DFT results

With r2SCAN+rVV10, we obtain for NaTlCa2Cl6 (R3) an energy offset between the first and second valence bands of 0.75 eV.
With r2SCAN+rVV10, we obtain for Tl₂NaRbBr₈ (I4̄, tetragonal) an energy offset between the first and second valence bands of 0.00 eV.
Calculations on Pb₂AgTlCl₆ (R3, rhombohedral) with r2SCAN+rVV10 yield an energy offset between the first and second valence bands of 0.02 eV.
Calculations on Cs2RbTl3Cl6 (C2/m) with r2SCAN+rVV10 yield an energy offset between the first and second valence bands of 0.00 eV.
With r2SCAN+rVV10, we obtain for LaFrS₂ (P6₃/mmc, hexagonal) an energy offset between the first and second valence bands of 0.00 eV.
With r²SCAN, we obtain for MgLi₂Br₄ (Cmmm, orthorhombic) an energy offset between the first and second valence bands of 0.00 eV.
Calculations on BaAsF₇ (P1̄, triclinic) with r²SCAN yield an energy offset between the first and second valence bands of 0.18 eV.
With r²SCAN, we obtain for Ce₃GeO₈ (I4̄2m, tetragonal) an energy offset between the first and second valence bands of 0.00 eV.
With r²SCAN, we obtain for CaSeO4 (P21/c) an energy offset between the first and second valence bands of 0.00 eV.
Calculations on Sn₂HgBr₆ (C2/m, monoclinic) with r2SCAN+rVV10 yield an energy offset between the first and second valence bands of 0.06 eV.
Calculations on RbCdRhBr6 (P312) with r2SCAN+rVV10 yield an energy offset between the first and second valence bands of 0.01 eV.
With r2SCAN+rVV10, we obtain for RbSeS₂ (P1, triclinic) an energy offset between the first and second valence bands of 0.22 eV.
Calculations on cubic zirconia (Fm3̄m, cubic) with r²SCAN yield an energy offset between the first and second valence bands of 1.31 eV.
With r2SCAN+rVV10, we obtain for Bi₂Na₂K₃Cs (P3m1, trigonal) an energy offset between the first and second valence bands of 0.00 eV.
With r2SCAN+rVV10, we obtain for Tl2PtCl6 (Fm-3m) an energy offset between the first and second valence bands of 0.00 eV.
With r²SCAN, we obtain for Cu₂SiS₃ (Imm2, orthorhombic) an energy offset between the first and second valence bands of 0.28 eV.